DFT results

| crystal | case | functional | remark | transition-state energy relative to the separated reactants [eV] | ΔE‡ (from the adsorbed state) [eV] | reaction energy before product desorption, relative to the separated reactants [eV] | energy of the separated products relative to the separated reactants [eV] |
|---|---|---|---|---|---|---|---|
| amorphous SiO₂ with 4.1 OH per 100 Å² of surface | reaction O-H* + AlMe2(OiPr) → O-AlMe2* + iPrOH (AlMe2(OiPr) = isopropoxodimethylaluminium) at a full inhibitor layer of bis(dimethylamino)dimethylsilane (bound by SiMe2(NMe2)2 + H* → SiC4H12N* + C2H7N; 2.1 per nm²), less one molecule per cell,, lateral cell area: 1.45 nm² | HSE06-D3(BJ)//r2SCAN+rVV10 | not checked against measurements; one patch of a glass that a learned potential made; the reference layer relaxed to a lower form; the slab has a lower form | -0.89 | 0.71 | -1.78 | -0.39 |